Zr4NiS8 (C2/m), neutral S vacancy (site 3 of 3), 26-atom cell by BEEF-vdW => density of states N(E) averaged over approximately EF ± 0.4 eV 0.431 states/eV per atom
Ir-In-Al compound Ir₆InAl (#123), neutral Ir-on-Al antisite, 32-atom simulation cell by HSE06 hybrid DFT => density of states N(E) averaged over approximately EF ± 0.4 eV 0.640 states/eV per atom
La-Zn-In compound La₂Zn₂In₃ (#11), Au at the Zn position, 1 out of 8 by r2SCAN meta-GGA (remark: doubtful: the average over energy may be far from the value at the Fermi level itself, and can even change the other way) => density of states N(E) averaged over approximately EF ± 0.4 eV 0.471 states/eV per atom
TiNbCN (#187), neutral N-on-C antisite (next to 4 Nb and 1 Ti), 36-atom simulation cell by r2SCAN meta-GGA => density of states N(E) averaged over approximately EF ± 0.4 eV 0.475 states/eV per atom
TiPd₅Si (titanium palladium silicide) (#123) by HISS => density of states N(E) averaged over approximately EF ± 0.4 eV 0.340 states/eV per atom
La2Ni3GaGe4 (P-4m2) by r2SCAN meta-GGA => density of states N(E) averaged over approximately EF ± 0.4 eV 0.413 states/eV per atom
Bi-Pd compound Bi₂Pd (#225) by r2SCAN meta-GGA => density of states N(E) averaged over approximately EF ± 0.4 eV 0.372 states/eV per atom
Sc4Pt2AgCu (R-3m), neutral Sc vacancy (next to 3 Ag, 1 Cu, 4 Pt and 6 Sc), 32-atom cell by HISS => density of states N(E) averaged over approximately EF ± 0.4 eV 0.510 states/eV per atom
TiPd2 (I4/mmm) by HSE12s => density of states N(E) averaged over approximately EF ± 0.4 eV 0.443 states/eV per atom
WP2 (Cmc21), Al substituting for W, 25% Al by DFT (PBEsol) => density of states N(E) averaged over approximately EF ± 0.4 eV 0.290 states/eV per atom
Sc₂CuSi₃ (scandium copper silicide) (#69), Zn at the Cu position, 1 out of 6 by r2SCAN+SOC => density of states N(E) averaged over approximately EF ± 0.4 eV 0.309 states/eV per atom
MgTi2Pd4Zn (R-3m), neutral Pd vacancy (8-fold site), 32-atom cell by HSE06 hybrid DFT => density of states N(E) averaged over approximately EF ± 0.4 eV 0.596 states/eV per atom
Ba₅V₅O₁₄ (barium vanadium oxide) (#164) by PBEsol+U+SOC => density of states N(E) averaged over approximately EF ± 0.4 eV 0.172 states/eV per atom, largest atomic spin magnetic moment 2.167 Bohr magnetons, largest single-atom μ_orb (magnitude) 0.859 Bohr magnetons
Sr₃NiAl₃Ge₂ (strontium nickel aluminum germanide) (#157), neutral Al vacancy, 27-atom simulation cell by mBEEF => density of states N(E) averaged over approximately EF ± 0.4 eV 0.435 states/eV per atom
Ba₃Ru₂NiO₉ (barium ruthenium nickel oxide) (#164), Mn at the Ru position, 1 out of 4 by mBEEF (remark: not the ground state) => density of states N(E) averaged over approximately EF ± 0.4 eV 0.325 states/eV per atom, spin polarization near the Fermi level 71.12 %, M_tot per cell 15 Bohr magnetons, largest atomic spin magnetic moment 2.830 Bohr magnetons
Ti₃Zn₃N (titanium zinc nitride) (#227), Mn at the Zn position (12-fold site), 1 out of 12 by DFT (PBEsol) => density of states N(E) averaged over approximately EF ± 0.4 eV 0.700 states/eV per atom, spin polarization near the Fermi level -1.68 %, M_tot per cell 1.681 Bohr magnetons, largest atomic spin magnetic moment 1.729 Bohr magnetons
Hf-Ga compound Hf₅Ga (#65) by optB88-vdW => density of states N(E) averaged over approximately EF ± 0.4 eV 1.027 states/eV per atom
Mg-Co-Pd compound MgCoPd₆ (#123), Ni at the Pd position (next to 4 Mg and 8 Pd), 1 out of 24 by DFT (PBEsol) => density of states N(E) averaged over approximately EF ± 0.4 eV 1.116 states/eV per atom, spin polarization near the Fermi level -37.39 %, M_tot per cell 13.64 Bohr magnetons, largest atomic spin magnetic moment 2.069 Bohr magnetons
Nb-Rh compound NbRh (#10), Co at the Rh position (site 2 of 2), 1 out of 12 by r2SCAN meta-GGA => density of states N(E) averaged over approximately EF ± 0.4 eV 0.911 states/eV per atom
SnSb₃ (tin antimonide) (#166), Si at the Sb position, 1 out of 24 by vdW-DF-C09 => density of states N(E) averaged over approximately EF ± 0.4 eV 0.357 states/eV per atom
Mg-Pd-Cu compound MgPd₂Cu (#123), Pt at the Pd position, 1 out of 16 by HISS => density of states N(E) averaged over approximately EF ± 0.4 eV 0.166 states/eV per atom
Ag3O (P-31m) by DFT-LDA => density of states N(E) averaged over approximately EF ± 0.4 eV 0.224 states/eV per atom
Au-Ga-Bi compound Au₉Ga₂Bi (#191), Zn at the Ga position, 1 out of 6 by vdW-DF3-opt2 => density of states N(E) averaged over approximately EF ± 0.4 eV 0.297 states/eV per atom
Y2Pd5Si2 (P4/mmm), neutral Y vacancy (12-fold site), 36-atom cell by OFR2 => density of states N(E) averaged over approximately EF ± 0.4 eV 0.454 states/eV per atom